Simulation summary

crystal & space group & case & theory & remark & result \\
\hline
LiAg2Ge & Fm-3m, no. 225 & - & r2SCAN + Boltzmann transport & this method missed its lab check; the phonons aren't converged & ρph(295 K) 13.3 uOhm cm; ρph(373 K) 17.0 uOhm cm; ρph(673 K) 30.9 uOhm cm \\
reaction Ti(CH3)2Cp2* + H* → Ti(CH3)2(Cp)* + CpH* on Al-terminated Al3Ti(110) & - & - & rev-vdW-DF2 & this method missed its lab check; only an estimate, as no saddle converged & activation barrier with respect to the separately adsorbed reactants 2.02 eV \\
gas-phase dissociative electron attachment e⁻ + Co(CO)(NO)(CNMe) → Co(CO)(CNMe)⁻ + NO & - & CNMe: methyl isocyanide & PBE0-D3(BJ)//ωB97X-D3(BJ) & not checked against measurements; a ground state's spin is unsure & thermochemical threshold Eth(0 K) 1.15 eV \\
β-Si3N4 & - & Si-site Pb (PbSi), charge -2, atom: Pb with 4 N at 2.23 to 2.59 Å, part of the defect & PBEsol ΔSCF on r2SCAN geometries & such values missed their lab check, which had only other elements; the frozen core may make Pb's shifts too large & Pb 4f XPS chemical shift vs. Pb on the Si site (q = 0) -2.06 eV \\
cristobalite-like GeSe2 & I-42d, no. 122 & Se-site P (PSe) & r2SCAN+rVV10 with HSE06 band edges & this method missed its lab check & E(+/0) - E_VBM 0.35 eV; E_CBM - E(+/0) 2.03 eV; E(0/−) - E_VBM 1.11 eV; E_CBM - E(0/−) 1.26 eV \\
polar Pca2₁ phase of ZrO2 with 3.12 cat.% Y and 3.12 cat.% V & - & unstressed, one Zr30YVO64 special quasi-random structure, single-domain, long axis labelled 1, positive 3 along the polarization relative to the fluorite parent phase & r2SCAN+rVV10 & not checked against measurements & second-order elastic constant C44 81 GPa; second-order elastic constant C55 76 GPa; second-order elastic constant C66 111 GPa \\
transition state of the gas-phase reaction Hf(MeCp)2(CH3)2 + cyclo[CH2SiH2CH2SiH2] → Hf(CH2SiH2CH2SiH2CH3)(MeCp)2(CH3) & - & singlet path; second reactant: a molecular model of a carbosilane ring of two Si; surface modeled: a low-k organosilicate & ωB97X-D3(BJ) & another of the model's groups binds in the highest saddle, which may lie too low & Si-C distance (forming bond) 2.20 Å; Mayer bond order between the bond-forming Si and C atoms 0.53 \\
4-atom aluminum cluster on the (111) surface of aluminum & - & most stable configuration found, no reaction with the surface & r2SCAN+rVV10 & this method missed its lab check & cluster binding energy per atom vs. separated adatoms on the surface (positive = bound) 0.43 eV; energy to remove one atom from the cluster as an isolated adatom 0.62 eV; energy per atom above the bulk-metal reference 0.44 eV; binding energy per atom relative to free atoms (positive = bound) 3.29 eV; dissociation energy into adsorbed 2-atom and 2-atom clusters 0.89 eV \\
Ti in place of one Ni atom in the top plane of the ferromagnetic Ni(100) surface & - & - & rev-vdW-DF2 & - & Ti z-coordinate relative to the top atoms of the clean slab (positive towards vacuum) 0.16 Å; deviation of the titanium atom from the regular lattice position 0.16 Å; d_min(Ti–Ni) 2.47 Å; Bader effective charge of Ti 1.20 e; change in the slab's magnetic moment -3.7 μB; largest shift in a host atom's position 0.02 Å \\
gas-phase dissociative electron attachment e⁻ + Mo(NtBu)2(OH) → Mo(NtBu)(OH)⁻ + NtBu & - & - & PBE0-D3(BJ)//ωB97X-D3(BJ) & not checked against measurements & thermochemical threshold Eth(0 K) 3.66 eV \\
bare ruthenium(0001) & - & reaction [C2H3O2]* + Hf(MeCp)2Me(OMe) → Me* + [C2H3O2]Hf(MeCp)2(OMe)* (Hf(MeCp)2Me(OMe) = methoxo(methyl)bis(methylcyclopentadienyl)hafnium) at a full inhibitor layer of acetic acid (bound by AcOH → C2H3O2* + ½ H2; 7.6 per nm²), less one molecule per cell,, 1.57 nm² slab cell, gas phase at 10 Pa & transition-state theory on optB88-vdW//r2SCAN+rVV10 & not checked against measurements; a higher saddle may lie on the way; an unconfirmed saddle; with estimated vibrations & log k (base 10, k in s⁻¹) for the surface reaction from the adsorbed state at 250 °C -12.0 \\
solution-phase reaction HF + [GeF3(OH)3]²⁻ → H2O + [GeF4(OH)2]²⁻ (solvent: water) & - & - & r2SCAN-D4/SMD//B3LYP-D4 with no outer waters & not checked against measurements, and ωB97M-V/SMD's mean absolute error on binding constants is 8.1 log units & common logarithm of the reaction equilibrium constant at 25 °C 10.1 \\